First-principles data

- modified spinel zinc orthosilicate, As on the O site (site 1 of 4), 1 in 16: GGA-PBEsol ΔE_sub 7.28 eV